Simulation summary

* Pt3S2Se4 (C2/m): PBE+D3(BJ) mean layer spacing 4.812 angstrom
* SnMoS4 (tin molybdenum sulfide) (Cm, No. 8): PBE+D3(BJ) mean layer spacing 5.625 angstrom
* W2MoS5Te (Cm, No. 8): PBE+D3(BJ) mean layer spacing 6.283 angstrom
* NiCrO4 (nickel chromium oxide) (C2/m, No. 12): PBE+D3(BJ) mean layer spacing 4.453 angstrom
* Ta2WS6 (Cm): PBE+D3(BJ) mean layer spacing 5.923 angstrom
* Hf2TiSe6 (hafnium titanium selenide) (C2/m, No. 12): PBE+D3(BJ) mean layer spacing 6.003 angstrom
* TiSn2Se6 (C2/m): PBE+D3(BJ) mean layer spacing 5.828 angstrom
* BiSbSeTe2 (C2/m, No. 12): PBE+D3(BJ) mean layer spacing 9.850 angstrom
* SnSSe (P2_1/m, No. 11): r²SCAN+D3(BJ) mean layer spacing 6.116 angstrom
* W3S5Te (Cm, No. 8): PBE+D3(BJ) mean layer spacing 6.293 angstrom
* Ga3Te2Se (Cm, No. 8): PBE+D3(BJ) mean layer spacing 7.214 angstrom
* CrPS4 (C2/m, No. 12): rev-vdW-DF2 mean layer spacing 6.067 angstrom